{"formula": "V_As–F pair near the Al₂O₃/In₀.₅Ga₀.₅As(001) heterointerface, cation-terminated substrate", "case": "2.0 Å into the In0.5Ga0.5As from interface 1, the upper cation-terminated (001) face of In0.5Ga0.5As against Al2O3", "xc": "HSE", "remark": "one site in one model; shallow levels aren't counted", "stable charge state at the VBM of In₀.₅Ga₀.₅As [e]": 2, "stable charge state at the CBM of In₀.₅Ga₀.₅As [e]": 0.00}